{"compound": "BiIn2SbTe6", "space_group": "Pm, #6", "system": "+3% biaxial strain in the (001) plane", "method": "HSE06+D3(BJ)", "calculated lowest direct bandgap [eV]": 0.714}
{"compound": "YCuAs", "space_group": "P6_3/mmc, #194", "method": "DFT-r2SCAN", "out-of-plane (c-axis) ρλ product [10⁻¹⁶ Ω m²]": 21.29}